formula & space group & method & remark & bulk modulus [GPa] \\
\hline
Nb2V6SiGe3 & C2 & MACE-MPA-0 (machine-learned potential) & - & 166 \\
Mg2SnTe4 & I-42m & WC & doubtful: the differences between the cells may be largely numerical noise or rounding & 25 \\